Calculated properties

| Formula | Space group | Functional | Remark | Total magnetic moment per atom [μ_B/atom] |
|---|---|---|---|---|
| potassium metaarsenate | P2_12_12_1 | HSE06+D3 | - | 0.00 |
| BiNiSe | F-43m | r2SCAN+rVV10 | - | 0.00 |
| Sc5SiSe5 | Cm | r²SCAN | - | 0.00 |
| Li6MgAl2 | Pnnm | r²SCAN | - | 0.00 |
| Sr3Ag4Ga4 | Immm | r²SCAN | - | 0.00 |
| Li4NiAl4Si4 | P-43m | r²SCAN | - | 0.00 |
| Mg2Al3B10 | P6/mmm | r²SCAN | - | 0.00 |
| BaLaNb2O6 | Cmmm | r²SCAN | the magnetic order is undecided | 0.00 |